compound, symmetry, system, measured, method, result
Pb2SnTi3O9, P4/mmm, at 4 GPa, -, GGA-PBEsol, hole mass (harmonic mean over directions) 0.413 m_e
Lu3O4I, P4/mmm, -, -, r²SCAN, elastic constant C13 18.64 GPa; elastic constant C33 74.57 GPa; elastic constant C44 13.94 GPa; Poisson's ratio (Hill average) 0.270
silver gallium telluride, R3m, -, "AgGaTe2 (chalcopyrite, I-42d): density = 6.05 g/cm³ (X-ray)", r²SCAN, density 5.747 g/cm³; mean distance to the nearest neighbour 2.645 Å
Al4CdSb4Se, R3m, uniaxial [11-20] strain of -1.2%, -, HSE, mean transverse strain 0.299 %
VTiGe, P-62m, -, -, PET-OMat-S (machine-learned potential), volume 15.3 Å³ per atom
V3B4, Immm, -, -, r²SCAN, longest distance from V to its first shell of neighbours 2.352 Å
Al3Co4Ni2, P-3m1, -, -, GGA-PBEsol, volume 11.2 Å³ per atom
Au3Ag2MgSc, C2, -, -, HSE, calculated band gap 0.00 eV
BaScSiF, P4/nmm, -, -, B1WC, calculated band gap 1.53 eV
Zn4CdMgSe6, P3m1, -, -, r²SCAN, lowest optical phonon at the zone centre (negative if imaginary) 27.35 cm⁻¹
Sr3Ca3As4Bi2, P-62m, -, -, r2SCANh, calculated band gap 0.31 eV
FeHf2Si, Amm2, -, -, HSE, calculated band gap 0.00 eV
ZrTiCN, R3m, -, -, r²SCAN, volume 11.2 Å³ per atom
LiBrF6, R-3m, -, -, r²SCAN, calculated band gap 3.52 eV
Cs3Na2Cl3IBr, I-4m2, -, -, HSE, calculated smallest direct gap 4.579 eV
SnMg8Si3O16, Pm, -, -, r²SCAN, mean electron mass 0.58 electron masses
L12-ordered AgCu3, -, -, -, optB86b-vdW, density of states within about 0.2 eV of the Fermi level 0.308 states/eV per atom; shear modulus (Hill average) 45.58 GPa; Young's modulus (Hill average) 122.9 GPa; elastic constant C11 167.8 GPa; elastic constant C12 118.9 GPa; elastic constant C44 69.10 GPa
WOCl4, I4, -, -, rev-vdW-DF2, elastic constant C44 10.46 GPa; Poisson's ratio (Hill average) 0.224
NiCaSi2, R-3m, -, -, GGA-PBEsol, lowest optical phonon at the zone centre (negative if imaginary) 137.7 cm⁻¹
Ta4Pd, I4/m, at 2.5 GPa, -, r²SCAN, volume 17.2 Å³ per atom
GaAu2LaO4, C2/m, -, -, GW (G₀W₀@r2SCAN), calculated band gap 2.17 eV
Ba3ZrTi2O9, Cmmm, at 6 GPa, -, HSE, calculated band gap 3.59 eV
Sn2VS2Te2Se2, C2/m, -, -, LDA, net moment 0.09 μB per atom
NiPdFe3Mn, Pm, -, -, GGA-PBEsol, lattice constant a 4.154 Å; lattice constant b 2.738 Å; lattice constant c 6.216 Å; density 9.266 g/cm³; mean distance to the nearest neighbour 2.409 Å; β of the conventional cell 100.8 °